Q: What does DD-r²SCAN give for Bi on La's site in hexagonal La2O3 (P-3m1) (net spin 1 μB at charge +1 and 0 μB at charge 0) (remark: one charge is never the lowest (negative U); such values missed their lab check)?
A: The spectral width of the emission at T = 0 K (e⁻ capture, initial q = +1) is 0.50 eV.

Q: What does r2SCAN meta-GGA give for an interstitial titanium atom (Ti_i) in zinc blende gallium monoarsenide (F-43m) (net spin 2 μB at charge +2 and 3 μB at charge +1) (remark: such values missed their lab check)?
A: The spectral width of the emission at T = 0 K (e⁻ capture, initial q = +2) is 0.11 eV and the spectral width of the emission at T = 0 K (h⁺ capture, initial q = +1) is 0.10 eV.

Q: What does HISS give for a phosphorus-on-indium antisite (P_In) in cubic indium monophosphide (F-43m) (net spin 1 μB at charge +1 and 0 μB at charge 0, in a metastable form at charge 0) (remark: such values missed their lab check)?
A: The spectral width of the emission at T = 0 K (h⁺ capture, initial q = 0) is 0.15 eV.

Q: What does DD-r²SCAN give for yttrium replacing calcium (Y_Ca) in calcium difluoride (CaF2) (Fm-3m) (net spin 1 μB at charge 0 and 0 μB at charge -1, in a metastable form at charge 0) (remark: one charge is never the lowest (negative U); a lower electronic state was found; such values missed their lab check)?
A: The spectral width of the emission at T = 0 K (h⁺ capture, initial q = -1) is 0.59 eV.

Task: estimate the HSE06 hybrid DFT result for the sulfur–carbon complex (S_C–C_i) in 4H-carborundum (P63mc) (on the quasi-cubic site of C, net spin 1 μB at charge +3 and 0 μB at charge +2, in a metastable form at charge +2) (remark: the pair isn't bound at some charges; such values missed their lab check).
Answer: spectral width of the emission at T = 0 K (e⁻ capture, initial q = +3) 0.29 eV

Q: What does HISS give for tin replacing hafnium (Sn_Hf) in zircon-type hafnium(IV) silicate (net spin 0 μB at charge 0 and 1 μB at charge -1) (remark: one charge is never the lowest (negative U); such values missed their lab check)?
A: The spectral width of the emission at T = 0 K (h⁺ capture, initial q = -1) is 0.68 eV.

Task: estimate the DD-r²SCAN result for arsenic replacing oxygen (As_O) in sapphire (aluminum(III) oxide) (net spin 0 μB at charge +3 and 1 μB at charge +2, in a metastable form at charge +3) (remark: it has rearranged away from the named sites; one charge is never the lowest (negative U); such values missed their lab check).
Answer: spectral width of the emission at T = 0 K (e⁻ capture, initial q = +3) 0.77 eV and spectral width of the emission at T = 0 K (h⁺ capture, initial q = +2) 0.65 eV

Task: estimate the HSE06 hybrid DFT result for In on Ga's site next to a vacancy of Ga in wurtzite GaN (P63mc) (net spin 1 μB at charge -2 and 0 μB at charge -3) (remark: such values missed their lab check).
Answer: spectral width of the emission at T = 0 K (h⁺ capture, initial q = -3) 0.34 eV

Task: estimate the HSE06 hybrid DFT result for the zinc–vacancy complex (Zn_Al–V_Al) in wurtzite aluminium nitride (P63mc) (net spin 2 μB at charge 0 and 3 μB at charge -1) (remark: the spin is unsure; may be a broken-symmetry spin state; such values missed their lab check).
Answer: spectral width of the emission at T = 0 K (e⁻ capture, initial q = 0) 0.42 eV and spectral width of the emission at T = 0 K (h⁺ capture, initial q = -1) 0.48 eV

Task: estimate the HSE06 hybrid DFT result for Co on Si's site in Si2N2O (Cmc21) (net spin 4 μB at charge -1 and 3 μB at charge -2) (remark: such values missed their lab check).
Answer: spectral width of the emission at T = 0 K (e⁻ capture, initial q = -1) 0.56 eV and spectral width of the emission at T = 0 K (h⁺ capture, initial q = -2) 0.57 eV

Task: estimate the DD-r²SCAN result for gold replacing magnesium (Au_Mg) in magnesium monoxide (MgO) (Fm-3m) (net spin 0 μB at charge +3 and 1 μB at charge +2) (remark: such values missed their lab check).
Answer: spectral width of the emission at T = 0 K (e⁻ capture, initial q = +3) 0.76 eV

Q: What does HISS give for Ti on Hf's site next to a vacancy of O in monoclinic HfO2 (P21/c) (on the O site with 3 Hf neighbours at a mean 2.08 Å, net spin 2 μB at charge 0 and 1 μB at charge -1, in a metastable form at charge -1) (remark: the host also self-traps holes; such values missed their lab check)?
A: The spectral width of the emission at T = 0 K (h⁺ capture, initial q = -1) is 0.50 eV.

Task: estimate the DD-r²SCAN result for bismuth replacing gallium (Bi_Ga) in β-gallium sesquioxide (C2/m) (on the Ga site with 6 O neighbours at a mean 2.00 Å, net spin 0 μB at charge +2 and 1 μB at charge +1) (remark: such values missed their lab check).
Answer: spectral width of the emission at T = 0 K (e⁻ capture, initial q = +2) 0.62 eV

Q: What does DD-r²SCAN give for an interstitial tantalum atom (Ta_i) in beta-trisilicon tetranitride (P63/m) (net spin 0 μB at charge -1 and 1 μB at charge -2, in a metastable form at charge -1) (remark: one charge is never the lowest (negative U); a lower electronic state was found; the same atoms are lower as another defect; such values missed their lab check)?
A: The spectral width of the emission at T = 0 K (e⁻ capture, initial q = -1) is 0.49 eV and the spectral width of the emission at T = 0 K (h⁺ capture, initial q = -2) is 0.50 eV.

Task: estimate the r2SCAN meta-GGA result for S on Si's site next to Se on Si's site in diamond cubic Si (Fd-3m) (net spin 0 μB at charge +2 and 1 μB at charge +1) (remark: such values missed their lab check).
Answer: spectral width of the emission at T = 0 K (e⁻ capture, initial q = +2) 0.05 eV and spectral width of the emission at T = 0 K (h⁺ capture, initial q = +1) 0.05 eV

Task: estimate the r2SCAN meta-GGA result for phosphorus replacing selenium (P_Se) in 2H-tungsten(IV) selenide (P63/mmc) (net spin 1 μB at charge 0 and 0 μB at charge -1) (remark: depends on the cell's size; such values missed their lab check).
Answer: spectral width of the emission at T = 0 K (e⁻ capture, initial q = 0) 0.05 eV and spectral width of the emission at T = 0 K (h⁺ capture, initial q = -1) 0.04 eV

Q: What does r2SCAN meta-GGA give for the arsenic–vacancy complex (As_C–V_C) in diamond (carbon) (net spin 1 μB at charge 0 and 0 μB at charge -1) (remark: such values missed their lab check)?
A: The spectral width of the emission at T = 0 K (e⁻ capture, initial q = 0) is 0.19 eV and the spectral width of the emission at T = 0 K (h⁺ capture, initial q = -1) is 0.13 eV.

Q: What does DD-r²SCAN give for vanadium (V, which isn't a vacancy) on Zr's site in monoclinic ZrO2 (P21/c) (net spin 0 μB at charge +1 and 1 μB at charge 0) (remark: such values missed their lab check)?
A: The spectral width of the emission at T = 0 K (e⁻ capture, initial q = +1) is 0.61 eV.

Q: What does HISS give for Ga on In's site next to a vacancy of In in bixbyite In2O3 (Ia-3) (on the In site with 6 O neighbours at a mean 2.19 Å and the In site with 6 O neighbours at a mean 2.19 Å, net spin 1 μB at charge -2 and 0 μB at charge -3, in a metastable form at charge -3) (remark: one charge is never the lowest (negative U); the host also self-traps holes; such values missed their lab check)?
A: The spectral width of the emission at T = 0 K (h⁺ capture, initial q = -3) is 0.50 eV.

Q: What does r2SCAN meta-GGA give for tin replacing yttrium (Sn_Y) in bixbyite yttrium sesquioxide (on the Y site with 6 O neighbours at a mean 2.28 Å, net spin 1 μB at charge 0 and 0 μB at charge -1) (remark: one charge is never the lowest (negative U); the host also self-traps holes; such values missed their lab check)?
A: The spectral width of the emission at T = 0 K (h⁺ capture, initial q = -1) is 0.52 eV.

Q: What does HISS give for copper replacing gallium (Cu_Ga) in zinc blende gallium monophosphide (net spin 1 μB at charge -1 and 0 μB at charge -2) (remark: such values missed their lab check)?
A: The spectral width of the emission at T = 0 K (e⁻ capture, initial q = -1) is 0.14 eV and the spectral width of the emission at T = 0 K (h⁺ capture, initial q = -2) is 0.14 eV.

Task: estimate the r2SCAN meta-GGA result for palladium replacing cadmium (Pd_Cd) in zinc blende cadmium(II) telluride (F-43m) (net spin 2 μB at charge 0 and 1 μB at charge -1) (remark: such values missed their lab check).
Answer: spectral width of the emission at T = 0 K (e⁻ capture, initial q = 0) 0.09 eV and spectral width of the emission at T = 0 K (h⁺ capture, initial q = -1) 0.09 eV

Q: What does HSE06 hybrid DFT give for silver replacing gallium (Ag_Ga) in CuAu-I ordered InGaAs2 (net spin 1 μB at charge -1 and 0 μB at charge -2) (remark: such values missed their lab check)?
A: The spectral width of the emission at T = 0 K (h⁺ capture, initial q = -2) is 0.08 eV.

Q: What does HISS give for Ta on Hf's site next to interstitial H in HfZrO4 (Pc) (net spin 1 μB at charge -1 and 0 μB at charge -2, in a metastable form at charge -1) (remark: a lower electronic state was found; the host also self-traps holes; such values missed their lab check)?
A: The spectral width of the emission at T = 0 K (h⁺ capture, initial q = -2) is 0.48 eV.

Q: What does r2SCAN meta-GGA give for the vacancy–hydrogen complex (V_Si–H_i) in α-quartz silicon(IV) oxide (P3221) (net spin 1 μB at charge -2 and 0 μB at charge -3, in a metastable form at charge -2) (remark: one charge is never the lowest (negative U); an unsure charge correction; such values missed their lab check)?
A: The spectral width of the emission at T = 0 K (e⁻ capture, initial q = -2) is 0.64 eV and the spectral width of the emission at T = 0 K (h⁺ capture, initial q = -3) is 0.54 eV.

Task: estimate the HISS result for the zinc–vacancy complex (Zn_Ga–V_Ga) in indium gallium zinc oxide (InGaZnO4) (P2/m) (with its cations ordered, net spin 1 μB at charge -1 and 0 μB at charge -2) (remark: one charge is never the lowest (negative U); the spin is unsure; the pair isn't bound at some charges; such values missed their lab check).
Answer: spectral width of the emission at T = 0 K (h⁺ capture, initial q = -2) 0.49 eV

Task: estimate the HISS result for molybdenum replacing germanium (Mo_Ge) in rutile germanium(IV) oxide (net spin 1 μB at charge +1 and 2 μB at charge 0) (remark: such values missed their lab check).
Answer: spectral width of the emission at T = 0 K (e⁻ capture, initial q = +1) 0.67 eV and spectral width of the emission at T = 0 K (h⁺ capture, initial q = 0) 0.66 eV

Q: What does DD-r²SCAN give for mercury replacing tin (Hg_Sn) in cassiterite (tin(IV) oxide) (net spin 1 μB at charge +1 and 2 μB at charge 0) (remark: such values missed their lab check)?
A: The spectral width of the emission at T = 0 K (e⁻ capture, initial q = +1) is 0.59 eV.

Q: What does DD-r²SCAN give for Os on Ti's site in rutile TiO2 (P42/mnm) (net spin 3 μB at charge +1 and 2 μB at charge 0) (remark: depends on the cell's size; the host also self-traps holes; such values missed their lab check)?
A: The spectral width of the emission at T = 0 K (h⁺ capture, initial q = 0) is 0.52 eV.

Q: What does DD-r²SCAN give for chromium replacing boron (Cr_B) in cubic boron nitride (net spin 2 μB at charge +1 and 3 μB at charge 0) (remark: such values missed their lab check)?
A: The spectral width of the emission at T = 0 K (e⁻ capture, initial q = +1) is 0.54 eV and the spectral width of the emission at T = 0 K (h⁺ capture, initial q = 0) is 0.57 eV.